Q: What does LDA give for orthorhombic CaHfN$_{2}$ (#74) (C2/m ordering)?
A: The density of states within about 0.4 eV of the Fermi energy is 0.120 states/eV per atom.

Q: What does r2SCAN give for W3GaC2 (P63/mmc) (-1.6% biaxial strain in the (0001) plane)?
A: The density of states within about 0.4 eV of the Fermi energy is 0.605 states/eV per atom, the ΔE vs. the undeformed cell is 8.856 meV per atom and the mean in-plane stress (negative in compression) is -6.813 GPa.

Q: What does LDA give for CoAu3In2 (Cm)?
A: The density of states within about 0.4 eV of the Fermi energy is 0.565 states/eV per atom, the DOS spin polarization near E$_{F}$ is -27.56 % and the max. atomic spin moment m$_{s}$ is 1.367 μB.

Task: estimate the PBEsol result for orthorhombic W$_{3}$AlN$_{4}$ (#42).
Answer: density of states within about 0.4 eV of the Fermi energy 0.328 states/eV per atom

Task: estimate the r2SCAN result for Ta4MoSi3C8 (P3m1).
Answer: density of states within about 0.4 eV of the Fermi energy 0.401 states/eV per atom

Task: estimate the HSE06+D3(BJ) result for trigonal TaSn$_{4}$S$_{6}$Se$_{4}$ (#156).
Answer: density of states within about 0.4 eV of the Fermi energy 0.123 states/eV per atom

Q: What does PBEsol give for orthorhombic FeCoSi (#62) (-1.2% equibiaxial strain in (010)) (remark: doubtful: the cells may be in different spin or electronic states, so their differences needn't come from the stated change)?
A: The density of states within about 0.4 eV of the Fermi energy is 1.164 states/eV per atom, the DOS spin polarization near E$_{F}$ is -16.08 %, the max. atomic spin moment m$_{s}$ is 0.566 μB, the ΔE vs. the undeformed cell is 0.369 meV per atom and the mean in-plane stress (negative in compression) is -4.997 GPa.

Task: estimate the r2SCAN result for VMnPt4Al2 (P4mm, #99) (+0.75% [100]/[001] shear strain).
Answer: density of states within about 0.4 eV of the Fermi energy 0.386 states/eV per atom and max. atomic spin moment m$_{s}$ 3.912 μB

Q: What does r2SCAN give for orthorhombic SrPbCuO$_{2}$F$_{2}$ (#63)?
A: The density of states within about 0.4 eV of the Fermi energy is 0.155 states/eV per atom, the Hill shear modulus is 41.93 GPa, the Young's modulus (Voigt–Reuss–Hill average) is 110.6 GPa, the ν$_{VRH}$ is 0.319, the v$_{L}$ (polycrystal) is 4.778 km/s and the v$_{t}$ (polycrystal) is 2.466 km/s.

Task: estimate the rSCAN result for tetragonal CrPt$_{2}$ (#139).
Answer: density of states within about 0.4 eV of the Fermi energy 0.664 states/eV per atom and max. atomic spin moment m$_{s}$ 2.954 μB

Q: What does r2SCAN give for orthorhombic TiAg (#74)?
A: The density of states within about 0.4 eV of the Fermi energy is 0.987 states/eV per atom, the DOS spin polarization near E$_{F}$ is 13.04 %, the max. atomic spin moment m$_{s}$ is 0.977 μB and the relative energy vs. R$\bar{3}$m ordering is -45.34 meV per atom.

Q: What does LAK give for orthorhombic CoNi$_{3}$Si$_{8}$ (#65) (+2.25% equibiaxial strain in (010))?
A: The density of states within about 0.4 eV of the Fermi energy is 0.163 states/eV per atom.

Q: What does PBEsol give for orthorhombic Co$_{2}$Ge (#62) (+1.6% uniaxial deformation along [010], cell otherwise fixed)?
A: The density of states within about 0.4 eV of the Fermi energy is 1.078 states/eV per atom, the DOS spin polarization near E$_{F}$ is -29.32 %, the ΔE vs. the undeformed cell is 2.694 meV per atom and the tension-positive uniaxial stress is 5.081 GPa.

Q: What does PBEsol give for IrNi3Co6Al2 (P3m1)?
A: The density of states within about 0.4 eV of the Fermi energy is 1.238 states/eV per atom, the DOS spin polarization near E$_{F}$ is -48.26 % and the max. atomic spin moment m$_{s}$ is 1.701 μB.

Task: estimate the PBEsol result for Sr2Au10AlGa (P-4m2) (-2% uniaxial strain along [001]).
Answer: density of states within about 0.4 eV of the Fermi energy 0.343 states/eV per atom and tension-positive uniaxial stress -3.288 GPa

Task: estimate the PBEsol result for orthorhombic Ti$_{3}$TaCo$_{4}$Al$_{4}$ (#25) (+1% equibiaxial strain in (001)).
Answer: density of states within about 0.4 eV of the Fermi energy 1.033 states/eV per atom, ΔE vs. the undeformed cell 1.680 meV per atom and mean in-plane stress (negative in compression) 1.778 GPa